Simulation summary

## a Σ3(112) grain boundary in Mo with S in hole 2
PET-MAD (a learned potential) results
average segregation energy per defect: -1.23 eV
grain boundary formation energy: -1.03 J/m²
excess volume ΔV/A: 1.06 Å

## Mo Σ5(310) GB with two C interstitials (sites 1 and 2) in a 2× supercell
r2SCAN results
average segregation energy per defect: -2.04 eV
grain boundary formation energy: -0.236 J/m²
excess volume ΔV/A: 0.596 Å

## Σ5(210) grain boundary in Cu (structure 2) with S at interstitial site 2
PET-MAD (a learned potential) results
average segregation energy per defect: -0.662 eV
grain boundary formation energy: 0.687 J/m²
excess volume ΔV/A: 0.777 Å

## Σ9(114) grain boundary in Mo with S in hole 1 and S in hole 2 and C for its tight atom
PET-MAD (a learned potential) results
average segregation energy per defect: -1.66 eV
excess volume ΔV/A: 2.31 Å

## second configuration of the Σ3(111) grain boundary in copper with interstitial oxygen at site 1 (9-fold cell)
PET-MAD (a learned potential) results
average segregation energy per defect: -0.257 eV
grain boundary formation energy: 0.0152 J/m²
excess volume ΔV/A: 0.136 Å

## Σ5(210) grain boundary in Rh with P at interstitial site 1 and Si at interstitial site 2
PET-MAD (a learned potential) results
average segregation energy per defect: -1.38 eV
grain boundary formation energy: -1.36 J/m²
excess volume ΔV/A: 1.73 Å

## (10-12) grain boundary in Ru with interstitial S at site 1 and substitutional S at the loose site
PET-MAD (a learned potential) results
average segregation energy per defect: -0.66 eV
grain boundary formation energy: -0.493 J/m²
excess volume ΔV/A: 1.64 Å

## a Σ3 twist (110) grain boundary in Cu, second form, with its roomy atom taken out and its tight atom taken out, in a 3-fold cell
r2SCAN results
average segregation energy per defect: -0.361 eV
grain boundary formation energy: 1.16 J/m²
excess volume ΔV/A: 0.352 Å
specific resistance: 0.2 fΩ m²

## second variant of the (31-40) grain boundary in ruthenium with its loosely packed atom missing
PET-MAD (a learned potential) results
average segregation energy per defect: -0.31 eV
grain boundary formation energy: 2.47 J/m²
excess volume ΔV/A: 0.562 Å

## Σ13(320) iridium grain boundary with chlorine replacing the host atom at the large-volume site
r²SCAN (relaxing) results
average segregation energy per defect: -3.28 eV
excess volume ΔV/A: 1.21 Å

## Ir Σ11(113) GB + Si (interstitial, site 1)
PET-MAD (a learned potential) results
average segregation energy per defect: -0.403 eV
grain boundary formation energy: -0.0699 J/m²
excess volume ΔV/A: 1.03 Å

## (10-14) GB in Ru (configuration 2) with interstitial C at site 1 and the Ru atom at the expanded site removed
PET-MAD (a learned potential) results
average segregation energy per defect: -0.911 eV
grain boundary formation energy: 1.84 J/m²
excess volume ΔV/A: 0.672 Å